First-principles data

Calculations on Ru2TiHf3 (P4/mmm, #123) with r2SCAN meta-GGA yield a n(Hf 5d) per atom summed over filled states of 2.9, a barycentre of the filled part of the Hf 5d band referenced to the Fermi energy of -2.38 eV, a n(Ti 3d) per atom summed over filled states of 2.9, a barycentre of the filled part of the Ti 3d band referenced to the Fermi energy of -1.09 eV, a n(Ru 4d) per atom summed over filled states of 7.4 and a barycentre of the filled part of the Ru 4d band referenced to the Fermi energy of -2.74 eV. With r2SCAN meta-GGA, we obtain for TiCa2O4 (Pnma, #62) a stiffness matrix element C11 of 118 GPa, a stiffness matrix element C12 of 58.3 GPa, a stiffness matrix element C13 of 64.3 GPa, a stiffness matrix element C22 of 144 GPa, a stiffness matrix element C23 of 66.3 GPa and a stiffness matrix element C33 of 196 GPa. With r2SCAN meta-GGA, we obtain for Tl2Te3O7 (P-1, #2) an average Bader charge of Tl of 0.76 e, an average Bader charge of Te of 2.34 e and an average Bader charge of O of -1.22 e. Calculations on CrAg5Br8 (Cmmm, #65) with r2SCAN+U+rVV10 shifted to the HSE06 gap yield a n (E ∥ a, λ = 589 nm) of 2.28, a refractive index along the b axis at 589 nm of 2.28 and a refractive index for 589 nm light polarised parallel to the c-axis of 2.31. With r2SCAN meta-GGA, we obtain for Pd3As2O8 (P-1, #2) an atomic volume of 14.2 Å³ per atom. Calculations on LuLiK2Sb2 (Ibam, #72) with r2SCAN+rVV10 yield a heat of formation of -0.85 eV atom⁻¹. With r2SCAN meta-GGA, we obtain for Ta3Nb3W2 (Pmmm) a rigidity modulus of 52.8 GPa, a Young's modulus E of 146 GPa, a ν of 0.39, a D_calc of 14.2 g/cc, a modulus of hydrostatic compression of 217 GPa and a universal anisotropy factor A_U of 0.33. Calculations on C4H12CaO10 (P-1) with r2SCAN+rVV10 yield an average Bader charge of Ca of 1.68 e, an average Bader charge of H of 0.54 e, an average Bader charge of C of 1.13 e and an average Bader charge of O of -1.26 e. Calculations on Rb2SeO3 (P321, #150) with r2SCAN meta-GGA yield an E_hull of 0.0 meV atom⁻¹, a cohesive energy (E_coh) of 3.67 eV atom⁻¹ and a D_calc of 3.81 g/cc. With r2SCAN+rVV10, we obtain for Ru2Y5Te2 (Cmce, #64) an electric field gradient V_zz at Ru of 2.84 ×10²¹ V/m², an EFG asymmetry parameter η at the Ru site of 0.22, an absolute value of the nuclear quadrupole coupling constant of ruthenium of 31.6 MHz, a highest Ru NQR frequency of 9.38 MHz, an electric field gradient V_zz at Te of 6.84 ×10²¹ V/m² and an EFG asymmetry parameter η at the Te site of 0.54. Calculations on SnCo8Sc3 (P3m1, #156) with r2SCAN meta-GGA yield a n(Sn 5p) per atom summed over filled states of 3.3 and a barycentre of the filled part of the Sn 5p band referenced to the Fermi energy of -3.96 eV. With r2SCAN shifted to the HSE06 gap, we obtain for TiO5S (C2/c, #15) a refractive index at 589 nm in a direction 31° from the a axis of 1.87, a refractive index along the b axis at 589 nm of 1.99 and a principal index of refraction at λ = 589 nm with vibration direction 31° from c of 2.10.